Computed values

According to r2SCAN meta-GGA, FeAsI in Pmn2_1, no. 31 has a mean atomic volume of 19.6 Å3/atom.